| crystal | space group | functional | remark | result |
|---|---|---|---|---|
| InBiSbTe | No. 2 | HSE06 | - | mean density of states in a window of roughly ±0.4 eV centred on E_F 0.261 states/eV per atom |
| CaLaN4 | No. 5 | r2SCAN+SOC | - | mean density of states in a window of roughly ±0.2 eV centred on E_F 0.479 states/eV per atom |
| RbSc2Cl7 | No. 65 | PBEsol | - | ε(0) 14 |
| Na2LaBiTe2S2 | No. 10 | WC | doubtful: it includes the strain energy of another functional's geometry | ΔE_mix vs. P2/m Na2LaBiTe4 and P2/m Na2LaBiS4 29.44 meV atom⁻¹ |